Crystal & Symmetry & System & Theory & Remark & Result & measured \\
\hline
tetragonal Ba$_{2}$CaMg$_{2}$As$_{2}$F$_{4}$ (107) surface & I4/mmm & - & DFT (r2SCAN) & - & surface energy γ 0.62 J/m² & - \\
orthorhombic AgInTeSe & I2$_{1}$2$_{1}$2$_{1}$ & - & r2SCAN+rVV10 with the gap of HSE06, with independent particles & - & imaginary part of the film's refractive index at 248 nm 1.55; film refractive index at 248 nm 2.73 & - \\
tetragonal Mg$_{4}$VO$_{5}$ (001) surface & I4/mmm & - & r2SCAN+U & - & surface energy γ 1.10 J/m² & - \\
rhombohedral Mg$_{4}$NiO$_{5}$ & R$\bar{3}$m & temperature: 300 & r2SCAN+U & without scattering by spins & r2SCAN+U Boltzmann-transport lattice thermal conductivity κ$_{l}$ along the highest-κ direction at room temperature 28.39 W/mK; average lattice thermal conductivity of the isotopically pure crystal at room temperature (BTE, r2SCAN+U) 26.08 W/mK; BTE-calculated LTC along the a axis at room temperature using r2SCAN+U 28.39 W/mK; lattice contribution to the thermal conductivity along b at room temperature (Peierls–Boltzmann equation, r2SCAN with a Hubbard U correction) 28.39 W/mK; phonon thermal conductivity in the c direction at room temperature from the BTE with r2SCAN+U force constants 15.61 W/mK & - \\
Cs2PbMgTe4 & Fddd & - & r2SCAN+rVV10 & - & theoretical electronic band gap 0.69 eV & - \\
monoclinic niobium dioxide (NbO$_{2}$) & C2/m & - & r2SCAN+rVV10 & - & volumetric mass density 6.01 g/cm^3; crystal binding energy relative to isolated atoms 6.96 eV atom⁻¹; density of states at the Fermi energy 0.008 per eV per atom & NbO2 (tetragonal, I41/a): density = 5.9 g/cm³ (theoretical density), cohesive energy = 6.9272 eV per atom (0 K) \\
Zn2AuAlTe4 & Pmn21 & - & r2SCAN+rVV10 & - & net magnetic moment μ 0.00 μB per atom & - \\
orthorhombic ScSe$_{2}$S & Cmcm & - & r2SCAN+rVV10, from the Fermi surface & - & ⟨ħω_p⟩ 7.33 eV & - \\
rhombohedral Na$_{2}$YScSeS$_{3}$ & R3m & - & DFT (r2SCAN) & - & mean atomic volume 22.1 Å3/atom & - \\
orthorhombic CsZnInAs$_{2}$ & Pnma & wavelength: 850, thickness: 1500, diameter: 30, bias: 3, gap: HSE06, bands: hse06 & AMSET (on HSE06's bands) & - & electron mobility in the photodiode 1708.3 cm²/(V s); μ$_{h}$ (photodiode) 151.7 cm²/(V s) & - \\
orthorhombic InGaF$_{6}$ & Pbcn & - & DFT (r2SCAN) & - & volumetric mass density 4.78 g/cm^3; crystal binding energy relative to isolated atoms 4.15 eV atom⁻¹ & - \\
HfSnO4 & P2/c & - & hybrid DFT (HSE06) & - & theoretical electronic band gap 5.20 eV & - \\
monoclinic CaGe$_{5}$P$_{6}$Se$_{17}$S & Pc & - & r2SCAN+rVV10 & - & mean atomic volume 25.0 Å3/atom & - \\
monoclinic BaGeO(TeO$_{3}$)$_{2}$ & C2 & - & r2SCAN+rVV10 & - & mean atomic volume 14.3 Å3/atom & - \\
monoclinic InSb$_{2}$S$_{4}$Cl & C2/m & - & r2SCAN+rVV10 & - & lowest zone-centre optical mode frequency 38 cm⁻¹; highest zone-centre phonon wavenumber with the longitudinal-optical (LO) correction 348 cm⁻¹; average polar-mode frequency ⟨ω⟩ 59 cm⁻¹ & - \\
orthorhombic Rb$_{4}$Pd$_{2}$PoSe$_{2}$S & Pmm2 & - & hybrid DFT (HSE06) & - & theoretical electronic band gap 1.24 eV & - \\
chalcopyrite silver gallium telluride & - & temperature: 300 & DFT (PBEsol) & - & κ$_{L}$ in the highest-conductivity direction (BTE, PBEsol, 300 K) 2.48 W/mK; directionally averaged isotopically pure lattice thermal conductivity κ$_{lat}$ at room temperature from the Boltzmann transport equation with the PBEsol functional 2.47 W/mK; relative contribution of four-phonon processes to the scattering of heat-carrying modes at room temperature, from the Boltzmann transport equation with the PBEsol functional 24.6 %; MFP above which phonons contribute half of κ$_{L}$ at room temperature from the Boltzmann transport equation with PBEsol 104.7 nm; a-axis lattice thermal conductivity at room temperature (BTE, PBEsol) 2.44 W/mK; κ$_{ph}$,b (300 K, PBEsol BTE) 2.44 W/mK & thermal conductivity = 1 W/(m K) (chalcopyrite, 300 K) \\
Hg3IrO6 & R-3 & - & DFT (r2SCAN) & - & volumetric mass density 9.80 g/cm^3; energy relative to the most stable decomposition products 78 meV per atom; crystal binding energy relative to isolated atoms 3.03 eV atom⁻¹ & - \\
iodargyrite (silver iodide) & - & - & DD-r2SCANH with spin-orbit coupling & - & difference between the lowest direct and fundamental band gaps (E$_{dir}$ − E$_{g}$) in DD-r2SCANH 0.00 eV & - \\
tetragonal CuInSi$_{2}$P$_{4}$ & I$\bar{4}$2m & - & HSE06+D3 & - & mean atomic volume 18.9 Å3/atom & - \\
cubic PtBe$_{5}$ & F$\bar{4}$3m & - & DFT (r2SCAN) & - & modulus of rigidity 175 GPa; Young modulus 393 GPa & - \\
tetragonal TiNb$_{4}$O$_{5}$ & P4/mmm & - & PBEsol with the coupling to phonons & - & γ 10.98 mJ/(mol K²) & - \\
tetragonal NaBaMgGaS$_{4}$ & I$\bar{4}$ & - & r2SCAN, of the electrons alone, at long wavelengths & - & refractive index anisotropy (Δn) 0.032; RI 2.097 & - \\
inverse trirutile Cr$_{2}$WO$_{6}$ & P4$_{2}$/mnm & - & r2SCAN+U & - & largest site-resolved magnetic moment 2.40 Bohr magnetons; net magnetization 0.00 T; energy by which FM order is favored over the best competing order -10 meV per magnetic atom & ordered moment = 2.1 μB (tetragonal, for Cr, neutron diffraction) \\